First-principles data

Ta₄C₂Se₃S (Pm, no. 6) by HSE06+D3(BJ) -> cell volume per atom 15.9 Å3/atom
YNi2Zn (Pmma) by r2SCAN+rVV10 -> cell volume per atom 15.7 Å3/atom
CaCu₂Zn₂ (I4/mmm, no. 139) by SevenNet-0 (machine-learned potential) -> cell volume per atom 17.9 Å3/atom
Cu3AgCd2Ge2Se4Te4 (P1) by DFT-HSE06 -> cell volume per atom 26.8 Å3/atom